Simulation summary

| Compound | Space group | Case | Functional | Remark | Result |
|---|---|---|---|---|---|
| rhombohedral Sr2PbSnTe4 | R-3m | - | HSE06 | - | theoretical min. direct gap 1.86 eV; theoretical E_gap with SO coupling 1.30 eV |
| hexagonal NiNb4Se8 | P63/mmc | - | r2SCAN | - | net spin moment 0.13 μB per atom |
| trigonal Y2C (diyttrium carbide) | P-3m1 | (0001) facet | r2SCAN | - | surface energy σ 0.76 J/m^2 |
| Ru4PoTe7 | R3 | - | QSGW with the vertex | - | vertex-corrected QSGW band gap 0.70 eV; smallest direct gap in vertex-corrected quasiparticle self-consistent GW 0.84 eV |
| rhombohedral (H3O)NH4Ge2I6 | R3 | - | r2SCAN+rVV10 | - | average volume per atom 23.8 Å3/atom |
| Y2NiRu | Fm-3m | - | r2SCAN | - | heat of formation -0.34 eV per atom |
| monoclinic Na2Ti5O11 | C2/m | - | PBEsol | - | incompressibility 150 GPa |
| Li2TiBr2Cl4 | P42/mnm | - | r2SCAN | - | theoretical VBM–CBM gap 1.77 eV |
| trigonal Mn2Co3Ga | P-3m1 | (0001) facet | r2SCAN | - | surface energy σ 2.45 J/m^2 |
| trigonal YBi3O9 | P-31m | - | r2SCAN+rVV10 | - | net spin moment 0.00 μB per atom |
| orthorhombic Ba4La12Ni16Sn29Sb3 | Cmm2 | (001) facet, slab: large | r2SCAN | - | H adsorption energy (r2SCAN) -0.21 eV; CO adsorption energy (r2SCAN) -0.35 eV; difference in adsorption energy (H minus CO) at the r2SCAN level 0.15 eV |
| tetragonal SmNiSb2 | P4/nmm | (001) facet | RPBE | on the Sm side of (001), nearest to Sb and Sm | RPBE energy barrier for dissociative chemisorption of CO(g) 1.59 eV; RPBE energy barrier for CO dissociation from the molecularly adsorbed state 2.26 eV; RPBE transition-state energy for CO dissociation 1.59 eV |
| NaFe4Ge2 | P42/mnm | - | r2SCAN | - | incompressibility 90 GPa |
| cubic Co2MoAl | Fm-3m | (211) facet | r2SCAN | - | surface energy σ 2.83 J/m^2 |
| triclinic ordered Hf0.5Zr0.5O2 | P-1 | - | r2SCAN+rVV10 | - | average volume per atom 11.5 Å3/atom |
| delafossite CuNbN2 | - | - | r2SCAN | - | average volume per atom 12.4 Å3/atom |
| triclinic Mg7Be15In2Te24 | P1 | - | HSEsol | - | theoretical E_gap with SO coupling 0.85 eV; density ρ 4.83 g cm⁻³; energy relative to the most stable decomposition products 87 meV atom⁻¹ |
| PaPd5Hg2 | P4/mmm | - | r2SCAN | - | heat of formation -0.51 eV per atom |
| monoclinic Ni4Pt5 | C2/m | - | r2SCAN | - | net spin moment 0.62 μB per atom |
| orthorhombic MoGaAl | Cmcm | - | r2SCAN | - | elastic shear modulus 104 GPa; Young's modulus 256 GPa |
| tetragonal AcFe9Si4 | I4/mcm | - | r2SCAN | - | density ρ 7.21 g cm⁻³; energy relative to the most stable decomposition products 22 meV atom⁻¹; cohesive energy Ec 4.84 eV per atom; electronic density of states at the Fermi level N(EF) 0.66 per eV per atom |
| monoclinic Sr2Zr5N8 | Cm | - | the RPA on the rivals' mixture (on r2SCAN's orbitals) | - | energy above the mixture of competing phases (RPA) 38 meV atom⁻¹ |
| triclinic Hg2Mo2O7 | P-1 | - | r2SCAN+rVV10 | - | elastic shear modulus 29 GPa; Young's modulus 75 GPa |
| hexagonal Ta2Ge2C | P63/mmc | - | r2SCAN | - | density ρ 11.18 g cm⁻³; cohesive energy Ec 6.56 eV per atom; electronic density of states at the Fermi level N(EF) 0.426 per eV per atom |